Calculated properties

Calculations on a surface Si atom (bonded to Si and 2 Ge, and to Si of the adsorbate; level with the adsorbate-free surface's top heavy atom) beside the adsorbed product of the step Si-H* + SiH3(NiPr2) → Si-SiH3* + HNiPr2 on Si0.5Ge0.5(100)-(2×1), with one H on each dimer atom (coverage 0.82 per nm²) with PBEsol ΔSCF on r2SCAN+rVV10 geometries (remark: its lab check passed, but had no case like this; one random arrangement of the alloy; the product may have lower forms) yield a Si 2p3/2 core-level binding energy (CLBE, from the surface's pre-adsorption vacuum level, aligned to one measured peak) of 104.10 eV and a XPS chemical shift of Si 2p3/2 from the substrate component of 0.02 eV.
With ωB97X-D3(BJ), we obtain for the gas-phase protolysis CrO2Cl2 + CH3CH(CH3)OH → CrO2(CH3CH(CH3)O)Cl + HCl a molar activation entropy from infinitely separated reactants along the singlet reaction path at 1 bar and 298 K of -179.1 J/(mol K) and a ΔZPVE from the separated reactants to the singlet TS of -9.1 kJ/mol.
With LDA, we obtain for an antiparallel CaCl2 bilayer (CdI2 structure type) for the AbC AcB-to-AbC BaC sliding transition (sites lettered from the bottom, anions in capitals) (remark: the same calculation in r2SCAN+rVV10 missed its lab check) a shear soliton width (Frenkel-Kontorova model) of 2.73 nm.
With HISS, we obtain for near-interface V_N, SiO2 on the polar faces of Al0.25Ga0.75N (0.7 Å into the Al0.25Ga0.75N from interface 2, the N face, (000-1), of Al0.25Ga0.75N against SiO2, total charge +2, reaction: H in the N vacancy → the vacancy + H on a nearby anion) (remark: one path at one site in one model; may include a change elsewhere in the stack; the products have a lower arrangement; not checked against measurements) a reverse activation energy of 1.68 eV and an energy of the final state relative to the initial state of 0.01 eV.
Calculations on polar o-HfO2 co-doped on the cation sublattice with Si (3.12%) and Ce (3.12%) (stress-free, one quasi-random Hf30SiCeO64 cell, single domain, axis 1 the long one and 3 along the polarization as counted from fluorite) with PBEsol (remark: not checked against measurements) yield a piezoelectric coefficient e33 of -1.50 C/m², a piezoelectric coefficient e31 of -1.87 C/m², a piezoelectric coefficient e32 of -1.47 C/m², a piezoelectric coefficient e15 of -0.34 C/m² and a piezoelectric coefficient e24 of 0.74 C/m².
Calculations on a vacant Ga site holding 3 added H near the interface between amorphous Al2O3 and the amorphous InGaZnO4 beneath it (2.2 Å into the amorphous InGaZnO4 from interface 1) with HISS (remark: one site in one model; includes a wider rearrangement of the stack; an unsure charge correction; not checked against measurements) yield a binding energy against dissociation into 3 free H atoms (positive = bound), at E_F = E_V of amorphous InGaZnO4 of 14.87 eV.
Calculations on Y-W co-doped m-ZrO2 (P21/c), 6.25 cat% Y and 3.12 cat% W (stress-free, one quasi-random Zr29Y2WO64 cell) with r2SCAN+rVV10 yield an effective coordination number of yttrium of 6.7, an average bond length l_av of Y of 2.254 Å, an effective coordination number of zirconium of 6.7, an average bond length l_av of Zr of 2.142 Å, an effective coordination number of tungsten of 6.2 and an average bond length l_av of W of 1.966 Å.
Calculations on Al vacancy hopping in AuAl2 [Fm-3m] (self-diffusion) with RPBE on r2SCAN geometries (remark: not checked against measurements; activation energies built on it missed their lab check) yield a migration barrier in all three dimensions of 0.86 eV.